Simulation summary

Task: estimate the HSE result for C1 N5 Nb4 Ta2(100) surface [C2/m] (11.3 Å thick film).
Answer: density of states within about 0.2 eV of the Fermi level 0.177 states/eV per atom

Q: What does rev-vdW-DF2 give for As on the Sb site (site 5 of 5) in Al1 Ga5 P1 Sb5 [P1] (substitution level 1/10)?
A: The theoretical gap between filled and empty levels is 0.044 eV.

Q: What does GGA-PBEsol give for Cs2 Ni1 Pt2 Se4(110) surface [Fmmm] (8.5 Å thick film)?
A: The surface energy is 0.80 J/m2.

Q: What does r²SCAN give for V substituting for Cr (site 1 of 2) in Cr3Mn3O8 [C2/m] (1 in 6) (remark: not the ground state)?
A: The lattice constant a is 10.43 Å, the lattice constant b is 5.961 Å, the lattice constant c is 5.914 Å, the mean distance from the doped site to its 6 nearest neighbours is 2.031 Å and the change in volume per atom is 0.283 %.